Simulation summary

When Na3AlP2 (Ibam) is calculated with DFT (r2SCAN), the magnetic moment is 0.00 μB/atom.
We ran DFT (PBE) on LiSc2Al3 (R-3m, rhombohedral) and found that its magnetic moment is 0.00 μB/atom.
We ran DFT (r2SCAN) on LiSbO3 (Pnna, orthorhombic) and found that its magnetic moment is 0.00 μB/atom.
We ran DFT (r2SCAN) on tau-boride Ta2Co21B6 (remark: the magnetic order is undecided) and found that its magnetic moment is 0.86 μB/atom.
When MnNi9Ga2 (P4/mmm, tetragonal) is calculated with DFT (r2SCAN), the magnetic moment is 0.61 μB/atom.
We ran rev-vdW-DF2 on CsGaBr3 (R-3m, rhombohedral) and found that its magnetic moment is 0.00 μB/atom.
When Zr3Cd (Pm-3m, cubic) is calculated with r²SCAN+rVV10, the magnetic moment is 0.00 μB/atom.
When RbGdMnF6 (P-3) is calculated with DFT (PBE), the magnetic moment is 0.00 μB/atom.
When IrSn (C2/m, monoclinic) is calculated with DFT (PBE), the magnetic moment is 0.00 μB/atom.
When V3Re2Ru2Al (R-3m, rhombohedral) is calculated with DFT (r2SCAN), the magnetic moment is 0.00 μB/atom.
We ran DFT (PBE) on HfTi3Mo2 (Imm2, orthorhombic) and found that its magnetic moment is 0.00 μB/atom.
We ran r²SCAN+U on Cr2O3F (Cmcm, orthorhombic) and found that its magnetic moment is 0.83 μB/atom.
We ran DFT (r2SCAN) on Co3Ir (P63/mmc) and found that its magnetic moment is 1.62 μB/atom.
We ran r²SCAN+rVV10 on Li4Ba3Sb4 (Immm) and found that its magnetic moment is 0.00 μB/atom.
When CeY2Si2 (P4/mbm, tetragonal) is calculated with DFT (PBE), the magnetic moment is 0.22 μB/atom.
When Th2AsON (P3m1, trigonal) is calculated with hybrid DFT (HSE06), the magnetic moment is 0.00 μB/atom.
We ran DFT (r2SCAN) on Ru5B2P (I4/mcm, tetragonal) and found that its magnetic moment is 0.00 μB/atom.
We ran DFT (r2SCAN) on HgThF6 (P-6m2, hexagonal) and found that its magnetic moment is 0.00 μB/atom.
When double perovskite La2MgIrO6 is calculated with DFT (r2SCAN), the magnetic moment is 0.10 μB/atom.
We ran DFT (r2SCAN) on TcMnP2 (Pmn2_1, orthorhombic) and found that its magnetic moment is 0.58 μB/atom.
When Fe2OF4 (Cc, monoclinic) is calculated with r²SCAN+U, the magnetic moment is 0.00 μB/atom.
We ran DFT (r2SCAN) on VSbO5 (C2/c, monoclinic) and found that its magnetic moment is 0.00 μB/atom.
When SrYCo2O6 (Imm2, orthorhombic) is calculated with DFT (r2SCAN), the magnetic moment is 0.00 μB/atom.
We ran DFT (r2SCAN) on EuMg2N2 (P-3m1, trigonal) and found that its magnetic moment is 1.40 μB/atom.